DFT results

## Ga-Zn-O in the amorphous phase (Ga:Zn at. ratio 1:5), O atom (bonded to 4 Zn; 2.89 Å from the defect) at an O vacancy (charge +2; the missing O was bonded to 2 Ga and 1 Zn; nearest metals Ga at 2.1 Å, Zn at 2.6 Å, Zn at 3.0 Å, Ga at 3.3 Å and Zn at 3.4 Å)
r²SCAN results
remark: such values missed their lab check; a learned potential made the glass
nuclear quadrupole coupling constant C_Q of ¹⁷O: -3.02 MHz
electric-field-gradient (EFG) asymmetry η: 0.78